| formula | symmetry | theory | result |
|---|---|---|---|
| LaAgTeSe | P2<sub>1</sub>/c, monoclinic | r2SCAN + SOC | spin-orbit-induced spin splitting in the valence band 0.00 meV; valence-band spin-splitting strength α<sub>v</sub> 0.00 eV Å; SOC-induced conduction-band spin splitting 0.00 meV; linear spin-splitting coefficient of the conduction band 0.00 eV Å |
| BaSrCrAmO<sub>6</sub> | C2/c, monoclinic | HSE06 hybrid DFT | theoretical E<sub>g</sub> (direct) 1.85 eV |
| Rb<sub>3</sub>TiCl<sub>6</sub> | C2/c, monoclinic | HSE06 hybrid DFT | theoretical energy gap 2.84 eV |
| YCu6O8 | Fm-3m | HSE06 hybrid DFT | theoretical energy gap 0.00 eV |
| Y<sub>4</sub>ZnSeS<sub>2</sub> | P2/m, monoclinic | r2SCAN meta-GGA | interband imaginary permittivity ε″ at 0.5 eV 46; interband imaginary permittivity ε″ at 0.75 eV 25; interband imaginary permittivity ε″ at 1 eV 24; interband imaginary permittivity ε″ at 1.25 eV 20; interband imaginary permittivity ε″ at 1.5 eV 16; interband imaginary permittivity ε″ at 2 eV 9.6 |
| Sr<sub>3</sub>N<sub>2</sub> (strontium nitride) | Ia-3, cubic | r2SCAN meta-GGA | energy offset between the first and second valence bands 0.00 eV |
| Mg4AuGa | R-3m | r2SCAN meta-GGA | interband imaginary permittivity ε″ at 3 eV 13; interband imaginary permittivity ε″ at 5 eV 2.7 |
| Cr2FePd8 | C2/m | r2SCAN meta-GGA | PDOS(E<sub>F</sub>) of chromium 3d orbitals per eV per atom of Cr 1.20; PDOS(E<sub>F</sub>) of iron 3d orbitals per eV per atom of Fe 0.61; PDOS(E<sub>F</sub>) of palladium 4d orbitals per eV per atom of Pd 0.56 |
| Sc<sub>3</sub>Al<sub>5</sub> | Cmcm, orthorhombic | r2SCAN meta-GGA | optical reflectivity R at 450 nm 49 %; optical reflectivity R at 550 nm 54 %; optical reflectivity R at 633 nm 55 %; optical reflectivity R at 650 nm 55 % |
| La<sub>3</sub>Mg<sub>4</sub>Si<sub>4</sub> | Immm, orthorhombic | r2SCAN meta-GGA | La 5d orbital occupancy per atom 2.4; La 5d-band center vs. E<sub>F</sub> (occupied states) -1.84 eV; La 4f orbital occupancy per atom 0.1; La 4f-band center vs. E<sub>F</sub> (occupied states) -1.57 eV; Si 3p orbital occupancy per atom 3.6; Si 3p-band center vs. E<sub>F</sub> (occupied states) -2.45 eV |
| Sc<sub>6</sub>C<sub>2</sub>ON<sub>2</sub> | C2/m, monoclinic | r2SCAN meta-GGA | PDOS(E<sub>F</sub>) of scandium 3d orbitals per eV per atom of Sc 0.27; PDOS(E<sub>F</sub>) of carbon 2p orbitals per eV per atom of C 0.10; PDOS(E<sub>F</sub>) of oxygen 2p orbitals per eV per atom of O 0.015; PDOS(E<sub>F</sub>) of nitrogen 2p orbitals per eV per atom of N 0.016 |
| Sr<sub>8</sub>Rh<sub>3</sub>RuO<sub>16</sub> | I-4, tetragonal | r2SCAN meta-GGA | magnetization M 0.17 μ_B/atom |
| Nb<sub>3</sub>SI<sub>6</sub>Br | P3m1, trigonal | r2SCAN+rVV10 | first-neighbor distance r(Nb–S) 2.40 angstrom; first-neighbor distance r(Nb–I) 2.74 angstrom; first-neighbor distance r(Nb–Br) 2.93 angstrom |
| SrPtAsO<sub>6</sub> | P312, trigonal | r2SCAN meta-GGA | O 2p orbital occupancy per atom 4.9; O 2p-band center vs. E<sub>F</sub> (occupied states) -3.26 eV |
| Sc<sub>2</sub>MgAl<sub>5</sub> | Amm2, orthorhombic | r2SCAN meta-GGA | interband imaginary permittivity ε″ at 0.5 eV 36; interband imaginary permittivity ε″ at 0.75 eV 50; interband imaginary permittivity ε″ at 1 eV 40; interband imaginary permittivity ε″ at 1.25 eV 30; interband imaginary permittivity ε″ at 1.5 eV 28; interband imaginary permittivity ε″ at 2 eV 28 |
| Rb<sub>3</sub>Y<sub>3</sub>NpO<sub>8</sub> | R-3m, rhombohedral | r2SCAN+U | E<sub>f</sub> -3.13 eV atom⁻¹ |